Calculated properties

Within r2SCAN meta-GGA, Ra4CaCu2O6(CO3) [Amm2] (remark: Its Cu is formally divalent, but has no moment here. Opposed spins weren't tried, and may lie lower and have a far wider gap, so this state and its values may be false) is found to have an atomic volume of 16.8 Å³ per atom.